Computed values

Compound	Case	Method	Result
gallium-doped wurtzite Al₀.₆₇Sc₀.₃₃N (50% of cation sites)	relaxed lattice parameters and positions (zero stress), one Ga₂₄Sc₁₆Al₈N₄₈ SQS, no configurational averaging	r2SCAN+rVV10	mean Born effective charge of N (perpendicular to c) -2.80 e; mean Born effective charge of N (along c) -2.95 e
AlN (wurtzite), Ca content 33.3% and Ta content 16.7% of cation sites	relaxed lattice parameters and positions (zero stress), one Al₂₄Ca₁₆Ta₈N₄₈ SQS, no configurational averaging	r2SCAN+rVV10	mean Born effective charge of N (perpendicular to c) -2.73 e; mean Born effective charge of N (along c) -2.82 e
wurtzite GaN with Zn on 12.5% of the cation sites and Sn on 12.5% of the cation sites	stress-free, one quasi-random Ga36Zn6Sn6N48 cell	r2SCAN+rVV10	mean Born effective charge of N (perpendicular to c) -2.66 e; mean Born effective charge of N (along c) -2.80 e
wurtzite AlN with B on 8.33% of the cation sites and Lu on 8.33% of the cation sites	stress-free, one quasi-random Al40B4Lu4N48 cell	r2SCAN+rVV10	mean Born effective charge of N (perpendicular to c) -2.58 e; mean Born effective charge of N (along c) -2.73 e
wurtzite AlN with Ca on 16.7% of the cation sites and Zr on 16.7% of the cation sites	(0001) film at +3% biaxial strain, one quasi-random Al32Ca8Zr8N48 cell	r2SCAN+rVV10	mean Born effective charge of N (perpendicular to c) -2.75 e; mean Born effective charge of N (along c) -2.94 e
wurtzite Al₀.₇₅Sc₀.₂₅N co-doped with Zn on 8.33% of cation sites and O on 8.33% of anion sites	relaxed lattice parameters and positions (zero stress), one Al₃₂Sc₁₂Zn₄N₄₄O₄ SQS, no configurational averaging	r2SCAN+rVV10	mean Born effective charge of N (perpendicular to c) -2.69 e; mean Born effective charge of N (along c) -2.82 e; mean Born effective charge of O (perpendicular to c) -2.37 e; mean Born effective charge of O (along c) -2.55 e
GaN (wurtzite), Zn content 8.33% and Hf content 8.33% of cation sites	(0001)-oriented film at 0% biaxial strain, single Ga₄₀Zn₄Hf₄N₄₈ special quasirandom structure	r2SCAN+rVV10	mean Born effective charge of N (perpendicular to c) -2.68 e; mean Born effective charge of N (along c) -2.85 e
wurtzite Al0.67Sc0.33N with Y on 16.7% of the cation sites	(0001) film at +3% biaxial strain, one quasi-random Al24Sc16Y8N48 cell	r2SCAN+rVV10	mean Born effective charge of N (perpendicular to c) -2.88 e; mean Born effective charge of N (along c) -3.18 e
GaN (wurtzite), Zn content 16.7% and Si content 16.7% of cation sites	(0001)-oriented film at -2% biaxial strain, single Ga₃₂Zn₈Si₈N₄₈ special quasirandom structure	r2SCAN+rVV10	mean Born effective charge of N (perpendicular to c) -2.59 e; mean Born effective charge of N (along c) -2.74 e
wurtzite Ga0.75Sc0.25N with Y on 16.7% of the cation sites	stress-free, one quasi-random Ga28Sc12Y8N48 cell	r2SCAN+rVV10	mean Born effective charge of N (perpendicular to c) -2.89 e; mean Born effective charge of N (along c) -3.05 e
yttrium-doped wurtzite Al₀.₇₅Sc₀.₂₅N (16.7% of cation sites)	relaxed lattice parameters and positions (zero stress), one Al₂₈Sc₁₂Y₈N₄₈ SQS, no configurational averaging	r2SCAN+rVV10	mean Born effective charge of N (perpendicular to c) -2.84 e; mean Born effective charge of N (along c) -2.98 e
wurtzite-type Al₀.₇₅Sc₀.₂₅N containing Hf at 6.25% of cation sites and charge-balancing cation vacancies at 2.08% of cation sites	relaxed lattice parameters and positions (zero stress), one Al₃₂Sc₁₂Hf₃N₄₈ SQS, no configurational averaging	r2SCAN+rVV10	mean Born effective charge of N (perpendicular to c) -2.74 e; mean Born effective charge of N (along c) -2.97 e
GaN (wurtzite), Li content 12.5% and Zr content 25% of cation sites	relaxed lattice parameters and positions (zero stress), one Ga₃₀Zr₁₂Li₆N₄₈ SQS, no configurational averaging	r2SCAN+rVV10	mean Born effective charge of N (perpendicular to c) -2.81 e; mean Born effective charge of N (along c) -3.05 e
gallium-doped wurtzite Al₀.₇₅Sc₀.₂₅N (16.7% of cation sites)	(0001)-oriented film at 0% biaxial strain, single Al₂₈Sc₁₂Ga₈N₄₈ special quasirandom structure	r2SCAN+rVV10	mean Born effective charge of N (perpendicular to c) -2.72 e; mean Born effective charge of N (along c) -2.87 e
wurtzite AlN with Sr on 8.33% of the cation sites and Sn on 8.33% of the cation sites	stress-free, one quasi-random Al40Sr4Sn4N48 cell	r2SCAN+rVV10	mean Born effective charge of N (perpendicular to c) -2.60 e; mean Born effective charge of N (along c) -2.74 e
AlN (wurtzite), Zn content 4.17% and Zr content 4.17% of cation sites	relaxed lattice parameters and positions (zero stress), one Al₄₄Zn₂Zr₂N₄₈ SQS, no configurational averaging	r2SCAN+rVV10	mean Born effective charge of N (perpendicular to c) -2.57 e; mean Born effective charge of N (along c) -2.74 e
AlN (wurtzite), Sr content 12.5% and Ti content 12.5% of cation sites	relaxed lattice parameters and positions (zero stress), one Al₃₆Sr₆Ti₆N₄₈ SQS, no configurational averaging	r2SCAN+rVV10	mean Born effective charge of N (perpendicular to c) -2.70 e; mean Born effective charge of N (along c) -2.81 e
AlN (wurtzite), Ca content 16.7% and Ti content 16.7% of cation sites	(0001)-oriented film at +3% biaxial strain, single Al₃₂Ca₈Ti₈N₄₈ special quasirandom structure	r2SCAN+rVV10	mean Born effective charge of N (perpendicular to c) -2.71 e; mean Born effective charge of N (along c) -2.89 e
GaN (wurtzite), Mg content 12.5% and Zr content 12.5% of cation sites	relaxed lattice parameters and positions (zero stress), one Ga₃₆Mg₆Zr₆N₄₈ SQS, no configurational averaging	r2SCAN+rVV10	mean Born effective charge of N (perpendicular to c) -2.72 e; mean Born effective charge of N (along c) -2.89 e
AlN (wurtzite), Sr content 4.17% and Zr content 4.17% of cation sites	relaxed lattice parameters and positions (zero stress), one Al₄₄Sr₂Zr₂N₄₈ SQS, no configurational averaging	r2SCAN+rVV10	mean Born effective charge of N (perpendicular to c) -2.60 e; mean Born effective charge of N (along c) -2.76 e
GaN (wurtzite), Zn content 8.33% and Ta content 4.17% of cation sites	relaxed lattice parameters and positions (zero stress), one Ga₄₂Zn₄Ta₂N₄₈ SQS, no configurational averaging	r2SCAN+rVV10	mean Born effective charge of N (perpendicular to c) -2.65 e; mean Born effective charge of N (along c) -2.79 e
AlN (wurtzite), Ca content 16.7% and Hf content 16.7% of cation sites	(0001)-oriented film at 0% biaxial strain, single Al₃₂Ca₈Hf₈N₄₈ special quasirandom structure	r2SCAN+rVV10	mean Born effective charge of N (perpendicular to c) -2.70 e; mean Born effective charge of N (along c) -2.83 e
wurtzite-type Al₀.₆₇Sc₀.₃₃N containing Ge at 18.8% of cation sites and charge-balancing cation vacancies at 6.25% of cation sites	relaxed lattice parameters and positions (zero stress), one Al₂₀Sc₁₆Ge₉N₄₈ SQS, no configurational averaging	r2SCAN+rVV10	mean Born effective charge of N (perpendicular to c) -2.75 e; mean Born effective charge of N (along c) -2.91 e
boron-doped wurtzite Al₀.₆₇Sc₀.₃₃N (4.17% of cation sites)	relaxed lattice parameters and positions (zero stress), one Al₃₀Sc₁₆B₂N₄₈ SQS, no configurational averaging	r2SCAN+rVV10	mean Born effective charge of N (perpendicular to c) -2.76 e; mean Born effective charge of N (along c) -2.96 e
yttrium-doped wurtzite Al₀.₈₃Sc₀.₁₇N (12.5% of cation sites)	relaxed lattice parameters and positions (zero stress), one Al₃₄Sc₈Y₆N₄₈ SQS, no configurational averaging	r2SCAN+rVV10	mean Born effective charge of N (perpendicular to c) -2.75 e; mean Born effective charge of N (along c) -2.91 e
AlN (wurtzite), Mg content 4.17% and Ge content 4.17% of cation sites	relaxed lattice parameters and positions (zero stress), one Al₄₄Mg₂Ge₂N₄₈ SQS, no configurational averaging	r2SCAN+rVV10	mean Born effective charge of N (perpendicular to c) -2.52 e; mean Born effective charge of N (along c) -2.67 e
AlN (wurtzite), Mg content 16.7% and Ti content 16.7% of cation sites	(0001)-oriented film at +1% biaxial strain, single Al₃₂Mg₈Ti₈N₄₈ special quasirandom structure	r2SCAN+rVV10	mean Born effective charge of N (perpendicular to c) -2.65 e; mean Born effective charge of N (along c) -2.84 e
AlN (wurtzite), Li content 12.5% and Hf content 25% of cation sites	relaxed lattice parameters and positions (zero stress), one Al₃₀Hf₁₂Li₆N₄₈ SQS, no configurational averaging	r2SCAN+rVV10	mean Born effective charge of N (perpendicular to c) -2.66 e; mean Born effective charge of N (along c) -2.97 e
wurtzite Al0.67Sc0.33N with La on 16.7% of the cation sites	(0001) film at -2% biaxial strain, one quasi-random Al24Sc16La8N48 cell	r2SCAN+rVV10	mean Born effective charge of N (perpendicular to c) -3.03 e; mean Born effective charge of N (along c) -3.13 e
GaN (wurtzite), Mg content 25% and Nb content 12.5% of cation sites	relaxed lattice parameters and positions (zero stress), one Ga₃₀Mg₁₂Nb₆N₄₈ SQS, no configurational averaging	r2SCAN+rVV10	mean Born effective charge of N (perpendicular to c) -2.68 e; mean Born effective charge of N (along c) -2.84 e
wurtzite Al0.75Sc0.25N with Zr on 18.8% of the cation sites and compensating vacancies on 6.25% of the cation sites	stress-free, one quasi-random Al24Sc12Zr9N48 cell	r2SCAN+rVV10	mean Born effective charge of N (perpendicular to c) -2.90 e; mean Born effective charge of N (along c) -3.23 e
wurtzite Al₀.₇₅Sc₀.₂₅N with 12.5% Be on the cation sublattice compensated by V_N on 4.17% of N sites	relaxed lattice parameters and positions (zero stress), one Al₃₀Sc₁₂Be₆N₄₆ SQS, no configurational averaging	r2SCAN+rVV10	mean Born effective charge of N (perpendicular to c) -2.69 e; mean Born effective charge of N (along c) -2.83 e